First-principles data

SnSi4Ge5 [Cm] by PBE+rVV10L (remark: doubtful: the gap is so narrow that the bands may be inverted) -> average electron effective mass 0.24 m_0
GeZrO4 [P-4m2, #115] by DFT (r2SCAN) -> average electron effective mass 0.29 m_0
BiTaO4 (bismuth tantalate) [Cmc21, #36] by DFT (PBE) -> average electron effective mass 0.82 m_0
La4LuSc3O12 [P-1, #2] by DFT (PBE) -> average electron effective mass 1.39 m_0
Cs2NaYF6 (cesium sodium yttrium fluoride) [Fm-3m, #225] by rev-vdW-DF2 -> average electron effective mass 0.44 m_0
6H-silicon carbide [P63mc, #186], (0001)-plane biaxial strain: +3% by DFT (PBEsol) -> average electron effective mass 0.40 m_0; vs experiment: unstrained SiC (6H, P63mc): electron mass = 0.61 m_e
MnHfO2Br2 [Pmm2, #25], uniaxial [010] strain of +1.2% by rev-vdW-DF2 (remark: doubtful) -> average electron effective mass 3.71 m_0
chalcopyrite copper aluminum disulfide [I-42d, #122], uniaxial [100] strain of -1% by revPBE+D3(BJ) -> average electron effective mass 0.21 m_0; vs experiment: unstrained CuAlS2 (I-42d): electron mass = 0.12 m_e (single crystal, exciton reflectivity analysis)
Y2Sc2GaN5 [R3m], on the lattice of Y2Sc2InN5 by DFT (PBEsol) -> average electron effective mass 0.29 m_0
Cu2InAlO4 [C2/m, #12], uniaxial [010] strain of +1.6% by DFT (PBE) -> average electron effective mass 0.54 m_0
Mg2Zn2S3Se [P3m1, #156] by DFT (PBEsol) -> average electron effective mass 0.19 m_0
Li2SrTaNbO7 [Cmmm, #65] by DFT (PBE) -> average electron effective mass 0.42 m_0
Mg2Cd3SeTe4 [Cm, #8], uniaxial [010] strain of +3% by DFT (PBE) -> average electron effective mass 0.11 m_0
MgSiAs2 (magnesium silicon arsenide) [Pna21, #33] by DFT (PBE) -> average electron effective mass 0.39 m_0
YSc2GaN4 [C2/m, #12], -3.6% strain along [001], no Poisson relaxation by DFT (r2SCAN) -> average electron effective mass 0.27 m_0
Sc2AlN3 [P-3m1, #164], uniaxial [0001] strain of +1.2% by DFT (PBEsol) -> average electron effective mass 0.31 m_0
Al3PAs2 [I-4m2, #119] by DFT (r2SCAN) (remark: doubtful) -> average electron effective mass 0.32 m_0
alpha-zinc orthovanadate, (100)-plane biaxial strain: +2.4% by DFT (r2SCAN) (remark: doubtful) -> average electron effective mass 3.58 m_0
LuAlO3 (LuAP) [Imma, #74], +1.5% [100]/[010] shear strain by DFT (r2SCAN) -> average electron effective mass 0.69 m_0
Ba2ZrSnO6 [P4/mmm, #123], (001)-plane biaxial strain: +1.2% by DFT (r2SCAN) -> average electron effective mass 0.32 m_0
SiGe5N8 [Pm, #6], (010)-plane biaxial strain: +1.5% by DFT (r2SCAN) -> average electron effective mass 0.28 m_0
W2Se3S, 2D form, in-plane εxx = εyy = +2.4% by DFT (PBEsol) -> average electron effective mass 0.30 m_0
Lu2O2S [P-3m1] by DFT (r2SCAN) (remark: doubtful) -> average electron effective mass 0.67 m_0
rhombohedral lanthanum gallate by DFT-LDA -> average electron effective mass 0.47 m_0